DFT results

## ScNi15Al4 in P4/mmm
r²SCAN results
Drude plasma frequency: 3.32 eV
rms Fermi velocity ⟨v_F²⟩^(1/2): 2.97 ×10⁵ m/s
product of resistivity and mean free path: 15.5 ×10⁻¹⁶ Ω m²
minimum plasma frequency: 2.51 eV
largest principal plasma frequency: 3.66 eV
ρ_0λ along the best axis: 12.9 ×10⁻¹⁶ Ω m²

## trigonal CsNaPaCl6 in #163
r2SCAN+rVV10 results
density of states effective mass for electrons: 26 m₀
effective density of states for electrons at T = 300 K: 3.4e+21 per cm³
energy distance to the next-lowest conduction band with the same spin orientation: 0.00 eV
energy of the opposite-spin conduction band minimum above the CBM: 0.34 eV
hole density-of-states effective mass: 23 m₀
300 K effective density of valence-band states N_V: 2.7e+21 per cm³

## monoclinic C11H11N3 in #5
r2SCAN+rVV10 results
density of states effective mass for electrons: 4.4 m₀
effective density of states for electrons at T = 300 K: 2.3e+20 per cm³
energy difference between the first and second conduction bands: 0.11 eV
hole effective mass: 10 m₀
hole density-of-states effective mass: 9.8 m₀
300 K effective density of valence-band states N_V: 7.8e+20 per cm³

## BaWO2F4 in P2/c
r²SCAN results
volume per atom: 15.6 A^3/atom